First-principles data

1. Si–N bond-breaking reaction of Si(NH2)2(OH)-NHSiH3 (a cluster representing silicon nitride) with HF and acetic acid in water, 3 further explicit waters, etchant at 1 mol/L, its parts already together, associative path: r2SCAN-D4/SMD//B3LYP-D4 (remark: this method missed its lab check; the change with temperature is unreliable; probably overstates the barrier, as another protonated group would leave first; a lower path may exist; ωB97M-V's Si-N barriers are far below those from measured etch rates) log10 of the per-bond transition state theory rate in s⁻¹ at 80 °C with 1 M preformed etchant complex 4.9
2. rupture of the Ge–H bond of the Ge model cluster GeH(GeH3)2–H by H3PO4(aq), 3 further explicit waters, etchant at 1 mol/L, direct path with no adduct: ωB97M-V/C-PCM//B3LYP-D4 (remark: this method missed its lab check; the change with temperature is unreliable; ωB97M-V's barriers for Ge and SiGe are far above those from measured etch rates) common logarithm of the transition-state theory (TST) rate per bond per second in 1 molar etchant at 80 °C -12.6, common logarithm of the transition-state theory (TST) rate per bond per second in 1 molar etchant at 160 °C -9.7
3. Si–Si oxidation in SiF3–Si(SiH3)3 (Si cluster model) by CH3COOOH(aq), 3 further explicit waters, etchant at 1 mol/L, multistep oxidation: r2SCAN-D4/SMD//B3LYP-D4 (remark: this method missed its lab check; the change with temperature is unreliable) common logarithm of the transition-state theory (TST) rate per bond per second in 1 molar etchant at 80 °C 6.9
4. aqueous cleavage of the B-O bond of B(OH)2-OSi(OH)3 (a cluster model of borosilicate glass) by NH2OH (by its O), 3 further explicit waters, etchant at 1 mol/L, associative path: PBE0-D3(BJ)/SMD//B3LYP-D4 (remark: this method missed its lab check; the change with temperature is unreliable) common logarithm of the transition-state theory (TST) rate per bond per second in 1 molar etchant at 80 °C 3.9
5. aqueous cleavage of the Al-O bond of Al(OH)2(H2O)-OSi(OH)3 (a cluster model of a silicate of Al) by acid hydrolysis with H3O⁺, 3 further explicit waters, etchant at 1 mol/L, hydrolysis: r2SCAN-D4/SMD//B3LYP-D4 (remark: this method missed its lab check; the change with temperature is unreliable; the metal has fewer neighbors than in many solids, so may react far more easily than its film; the metal may hold too few waters; ωB97M-V's barriers on metals are below measured ones; forms with a further bridge, which can be much lower, were left out) common logarithm of the transition-state theory (TST) rate per bond per second in 1 molar etchant at 80 °C 7.2, common logarithm of the transition-state theory (TST) rate per bond per second in 1 molar etchant at 160 °C 7.4
6. the aqueous cleavage of the Si-N bond of Si(OH)3-NH2 (a cluster model of silicon nitride) by OH⁻ with N(CH3)4⁺, 3 further explicit waters, etchant at 1 mol/L, its parts already together, associative path: r2SCAN-D4/SMD//B3LYP-D4 (remark: this method missed its lab check; the change with temperature is unreliable; ωB97M-V's Si-N barriers are far below those from measured etch rates) log10 of the per-bond transition state theory rate in s⁻¹ at 80 °C with 1 M preformed etchant complex 5.0
7. neutral Ga–As bond hydrolysis in Ga(OH)2(H2O)–AsH2 (GaAs cluster model) in water, 6 further explicit waters, in pure water, hydrolysis: r2SCAN-D4/SMD//B3LYP-D4 (remark: this method missed its lab check; the change with temperature is unreliable; the metal has fewer neighbors than in many solids, so may react far more easily than its film; the metal may hold too few waters; ωB97M-V's barriers on metals are below measured ones) lg(k/s⁻¹) per bond from Eyring theory in pure H2O at 80 °C 2.8, lg(k/s⁻¹) per bond from Eyring theory in pure H2O at 160 °C 3.8
8. the aqueous cleavage of the Ta-O bond of TaO(OH)2-OTaO(OH)2 (a cluster model of Ta2O5) by acid hydrolysis with H3O⁺, 6 further explicit waters, etchant at 1 mol/L, hydrolysis: ωB97M-V/C-PCM//B3LYP-D4 (remark: this method missed its lab check; the change with temperature is unreliable; the metal has fewer neighbors than in many solids, so may react far more easily than its film; the metal may hold too few waters; ωB97M-V's barriers on metals are below measured ones; forms with a further bridge, which can be much lower, were left out) common logarithm of the transition-state theory (TST) rate per bond per second in 1 molar etchant at 80 °C -6.7, common logarithm of the transition-state theory (TST) rate per bond per second in 1 molar etchant at 160 °C -3.3